Computed values

When Nb4Au (Fmmm) is calculated with DFT-r2SCAN, the V/N is 17.8 A^3/atom. We ran DD-RSH-CAM on HgZnS2 (Pna2_1) and found that its calculated electronic band gap is 2.16 eV. We ran PET-OMat-S (machine-learned potential) on Ta2NbTiN4 (Pmm2) and found that its heat of formation is -1.30 eV atom⁻¹. We ran r2SCAN+SOC on Ti2Pt2Ni2InAl (P-4m2) (at 9 GPa) and found that its V/N is 14.0 A^3/atom. We ran PET-OMAD-S (machine-learned potential) on Be2AsP7 (P1) and found that its wavenumber of the lowest-lying optical phonon at the Brillouin zone centre (negative if imaginary) is 127.2 cm-1. When Sc2InGaN4 (C2/m) is calculated with DFT-HSE06, the calculated electronic band gap is 2.93 eV. We ran DFT-PBEsol on NbRh (Pm-3m) (remark: without LO-TO splitting) and found that its top zone-centre optical mode is 68 cm-1. We ran evGW0@r2SCAN on KIrS2 (P-3m1) and found that its calculated electronic band gap is 2.27 eV. When FrBe2BO3F2 (R32) (biaxially strained by -1% in the (0001) plane) is calculated with DFT-r2SCAN (remark: without LO-TO splitting), the top zone-centre optical mode is 1320 cm-1. We ran DFT (LDA) on HgSnAs2 (I-42d) and found that its heat of formation is -0.01 eV atom⁻¹. When CuPt-ordered GaAlAs2 (R3m) is calculated with DFT (LDA), the V/N is 22.4 A^3/atom. We ran HISS on MgAgAl (Imma) and found that its calculated electronic band gap is 0.00 eV. We ran DFT-PBEsol on K2CuIrH6 (P-3m1) and found that its V/N is 13.6 A^3/atom. When Ca2In2S5 (P-3m1) (biaxially strained by +1.6% in the (0001) plane) is calculated with rVV10, the wavenumber of the lowest-lying optical phonon at the Brillouin zone centre (negative if imaginary) is 32.24 cm-1. When MgHg3Te4 (P-4m2) is calculated with DFT-HSE06, the mass density is 6.753 g/cm3, the mean nearest-neighbor separation is 2.825 Å, the unit cell dimension a is 4.635 Å, the c is 13.01 Å and the ⟨d⟩ from the Hg site to its 4 NNs is 2.842 Å. When MnPdNi10 (C2/m) is calculated with DFT-HSE06 (remark: doubtful: the cell isn't fully relaxed), the V/N is 11.8 A^3/atom.